Calculated properties

Sr$_{3}$LaTaAl$_{3}$O$_{12}$ (#38) by TM => mean density of states in a window of roughly ±0.4 eV centred on E$_{F}$ 0.419 states/eV per atom
ordered Mg$_{0.75}$Zn$_{0.25}$O (#129) by GGA-PBEsol => cell volume per atom 9.5 Å³ per atom
AgCu$_{15}$Al$_{4}$ (#123), Ge substituting for Al (Ge$_\text{Al}$) (site 2 of 2), x_Ge = 25% by GGA-PBEsol => mean density of states in a window of roughly ±0.4 eV centred on E$_{F}$ 0.298 states/eV per atom
Hf$_{5}$ZrRu$_{6}$(010) slab (#65), film 6.8 angstroms in thickness by GAM => work function 4.22 eV
BaSr$_{2}$Al$_{2}$SnO$_{9}$ (#164) by LAK => mean density of states in a window of roughly ±0.4 eV centred on E$_{F}$ 0.638 states/eV per atom
Ti$_{3}$CN$_{2}$ (#11), Si substituting for C (Si$_\text{C}$), sublattice concentration 1/4 by HSE06 hybrid DFT => mean density of states in a window of roughly ±0.4 eV centred on E$_{F}$ 0.295 states/eV per atom
CdHg$_{6}$Te$_{7}$ (#160), neutral Hg self-interstitial (Hg$_\text{i}$), vs. pure elements, 42 atoms/cell by GGA-PBEsol => ΔE$_{f}$ 1.22 eV
Ga$_{4}$Al$_{3}$As$_{7}$ (#5), neutral Al monovacancy (V$_\text{Al}$) (site 2 of 2), vs. pure elements, 56 atoms/cell by HSE06 hybrid DFT (remark: doubtful: it includes the strain energy of another functional's geometry) => ΔE$_{f}$ 4.99 eV